Calculated properties

At the DFT-HSE06 level, Ni6O9V2 in P-1 shows a ΔH_f of -1.8 eV per atom.
At the DFT-r2SCAN level, Al3BN4 in Pmn21 shows a calculated E_gap of 5.1 eV.
At the DFT-HSE06 level, BCu2InS4 in I-4 shows a calculated direct band gap of 2.50 eV, a calculated band gap including spin-orbit coupling of 2.45 eV, a ρ of 4.47 g/cm3 and a signed distance to the hull of all other phases (positive above) of 23 meV/atom.
According to OFR2, TiTaFe4Al2 in P4/mmm has an atomic volume of 12 Å³/atom.
At the the study of doping limits (r²SCAN+rVV10, against HSE06's band edges) level, Mo3O2S4 in Cm shows a p-type doping limit above the VBM of -1.48 eV and an n-type pinning energy below the CBM of -0.90 eV.
According to DFT-r2SCAN, IrPrSi in I41md has a ρ of 9.39 g/cm3 and a density of states at the Fermi level of 0.423 per eV per atom.
At the DFT-r2SCAN level, Ti19C16O4 in P-3m1 shows a ρ of 4.82 g/cm3, a signed distance to the hull of all other phases (positive above) of 52 meV/atom, a cohesive energy of 7.04 eV per atom and a density of states at the Fermi level of 0.19 per eV per atom.
According to DFT-r2SCAN, Ag11Sb in C2/m has a shear modulus of elasticity of 22 GPa and a modulus of elasticity of 61 GPa.
According to DFT-r2SCAN, a (001) slab of CaO5Te2 in Pbcn has a surface energy γ of 0.4 J m-2.
At the DFT-r2SCAN level, CoGeMnPt in F-43m shows an atomic volume of 14 Å³/atom.
According to HSEsol, CdZnSn2O6 in P-1 has a magnetic moment of 0.0 μB/atom.
According to r²SCAN+U, As7CCu4FO31Sr8 in Pm has an atomic volume of 15 Å³/atom.
According to DFT-r2SCAN, AsF6K in R-3m has a magnetic moment of 0.0 μB/atom.
According to DFT-r2SCAN, Cd3Hf5O13 in R-3 has a calculated E_gap of 3.2 eV.
According to DFT-r2SCAN, calcite-type BCrO3 has a ρ of 4.26 g/cm3 and a cohesive energy of 6.16 eV per atom.
According to DFT-HSE06, NbSbO4 in Cc has a calculated E_gap of 3.6 eV. When NbSbO4 (Pna21) is measured, the band gap is 3.12 eV (powder).
According to DFT-r2SCAN, AlO6Sc3 in Ia-3 has a magnetic moment of 0.0 μB/atom.
At the r²SCAN+rVV10 level, Ag3Cs6SbSe4Ta2Te8 in Fddd shows a ρ of 5.32 g/cm3, a signed distance to the hull of all other phases (positive above) of 26 meV/atom and a cohesive energy of 3.52 eV per atom.
At the DFT-HSE06 level, MgNa2SiTe4 in I-4 shows a calculated E_gap of 2.6 eV.
At the DFT-r2SCAN level, ordered Ge0.5Si0.5O2 in Cmmm shows a STH binding energy of 0.10 eV and a self-trapped hole level depth of 0.96 eV.
At the r²SCAN+rVV10 level, Rb2GdScO4 in Pnnm shows a ρ of 5.70 g/cm3, a signed distance to the hull of all other phases (positive above) of 27 meV/atom and a cohesive energy of 5.64 eV per atom.
According to DFT-r2SCAN, Al4LiMgO16V6 in R-3m (remark: the magnetic order is undecided) has a largest site-resolved magnetic moment of 1.61 μ_B, a μ_0M of 0.00 T, a magnitude of the spin polarization at the Fermi level of 0.00 % and an energy of the lowest non-ferromagnetic order relative to the ferromagnetic state of -99 meV per magnetic atom.
According to a calculation of effective masses (r²SCAN on HSE06+D3's structure, without spin-orbit coupling), ordered In0.75Ga0.25N in I-42m has a magnitude of the exchange splitting of the valence band edge of 0.00 eV.
According to DFT-r2SCAN, a (210) slab of HfO3Ra in Pm-3m has a surface energy γ of 1.5 J m-2.